Task: estimate the hybrid DFT (HSE06) result for Hf3TaC4 (P4/mmm).
Answer: atomic volume 12.1 Å3/atom

Q: What does SevenNet-0 (machine-learned potential) give for ScTaC2 (scandium tantalum carbide) (R3m) (remark: doubtful: the cell is unstable against strain in DFT)?
A: The arithmetic mean of the Voigt and Reuss shear moduli is 84.96 GPa, the VRH-averaged elastic modulus E is 223.8 GPa, the elastic constant C11 is 319.7 GPa, the elastic constant C12 is 129.8 GPa, the elastic constant C13 is 147.5 GPa and the elastic constant C33 is 348.6 GPa.